Simulation summary

| Compound | Symmetry | Case | Method | Bader charge of Ti (ground state) [e] | Change in the Bader charge of Ti (from the perfect crystal) [e] |
|---|---|---|---|---|---|
| tetragonal TiSrO3 | - | Mo-for-Ti substitution, charge +2, atom: Ti with 6 O at 1.93 to 1.98 Å, 5.5 Å from the defect | r2SCAN | 2.30 | 0.01 |
| rutile TiO2 | P42/mnm | Cu on Ti's site, charge -3, atom: Ti with 6 O at 1.84 to 2.05 Å, 3.5 Å from the defect | r2SCAN | 2.31 | -0.04 |